crystal & system & functional & remark & isotropic ¹¹⁵In hyperfine coupling [MHz] & principal ¹¹⁵In hyperfine value (smallest in size) [MHz] & principal ¹¹⁵In hyperfine value (middle in size) [MHz] & principal ¹¹⁵In hyperfine value (largest in size) [MHz] \\
\hline
InGaZnO$_{4}$ in the amorphous state & In atom (neighbours O at 2.02, 2.05, 2.08, 2.32 and 2.33 Å; nearest metal Ga at 3.13 Å; 5.38 Å from the defect) at an O vacancy (charge +1; the missing O was bonded to 1 Ga and 2 Zn; nearest metals Zn at 1.8 Å, Zn at 2.6 Å, Ga at 3.5 Å, Zn at 3.6 Å and Zn at 3.6 Å) & LAK on r2SCAN geometries & not checked against measurements; a learned potential made the glass; it may ionize in a larger cell; the isotropic part lacks core polarization; this form is never the stable one in HSE06 & 34.0 & 33.4 & 33.5 & 35.1 \\